According to r²SCAN+rVV10, AlMe2(OiPr) adsorbed on bare cubic TaN(100), distorted (coverage 0.65 per nm², intact) (remark: the thin slab distorts; the surface is metastable, as it has a lower form) has a shortest bond from adsorbate C to surface Ta of 2.59 Å, a shortest bond from adsorbate H to surface Ta of 2.31 Å, a shortest bond from adsorbate O to surface Ta of 2.14 Å, a shortest bond from adsorbate Al to surface N of 1.87 Å, a largest change in Al-O bond length on adsorption of 0.123 Å and a largest change in Al-C bond length on adsorption of 0.074 Å.